LAK run on Pb3Sn2Se2S3 (C2/m) (remark: doubtful: it includes the strain energy of another functional's geometry) finished: ΔH_mix relative to Pb3Sn2S5 (C2/m) and Pb3Sn2Se5 (C2/m) = 5.304 meV per atom